Computed values

According to DFT (r2SCAN), tin replacing niobium in cubic intermetallic Nb$_{3}$Mo$_{5}$ (Im$\bar{3}$m, cubic) (1-in-12 replacement) has a density of states N(E) averaged over approximately E$_{F}$ ± 0.4 eV of 0.648 states/eV per atom.